We ran DFT-PBEsol on BaSrSc₄S₄Se₄ (C222) (remark: doubtful: the cell and its end members may not have kept one structure) and found that its ΔH_mix relative to BaSc₂S₂Se₂ (Cccm) and SrSc₂S₂Se₂ (Cccm) is -0.777 meV atom⁻¹.